{"compound": "Cu3ScIn2O6", "space_group": "C2/m", "method": "LDA", "remark": "doubtful: it includes the strain energy of another functional's geometry", "ΔH_mix relative to CuInO2 (R-3m) and CuScO2 (R-3m) [meV/atom]": 24.88}